Computed values

Compound, Symmetry, Method, "ε″ (interband, 3 eV)", "ε″ (interband, 5 eV)"
NiIr, C2/m, DFT (r2SCAN), 18, 5.7